First-principles data

According to SevenNet-l3i5 (machine-learned potential), ZnCu₂SiS₂Se₂ (Fmm2) (at 4 GPa) has a volume of 19 Å³ per atom.